At the r2SCAN level, Mn2Co (Imma) shows a mass per unit volume of 7.43 g/cm^3, a formation energy with respect to competing phases of 120 meV per atom, a cohesive energy of the solid of 3.83 eV/atom and a D(E_F) of 0.49 per eV per atom.

At the r2SCAN level, Nb4GaS8 (No. 216) shows a mass per unit volume of 4.59 g/cm^3, a formation energy with respect to competing phases of 22 meV per atom, a cohesive energy of the solid of 5.21 eV/atom and a D(E_F) of 0.50 per eV per atom.

According to r2SCAN, InRbTe2 (No. 122) has a mass per unit volume of 4.48 g/cm^3, a formation energy with respect to competing phases of 49 meV per atom and a cohesive energy of the solid of 2.78 eV/atom.

According to r2SCAN, TiLu2O5 (No. 63) has a mass per unit volume of 7.15 g/cm^3, a formation energy with respect to competing phases of 64 meV per atom and a cohesive energy of the solid of 7.08 eV/atom.